DFT results

With DFT (r2SCAN), we obtain for an intermetallic Cu11Ga3(011) slab (Amm2) an E_surf of 1.41 J/m^2.

With DFT (r2SCAN), we obtain for the (11-21) face of calcium yttrium copper arsenide CaYCuAs2 (P63mc) an E_surf of 1.08 J/m^2.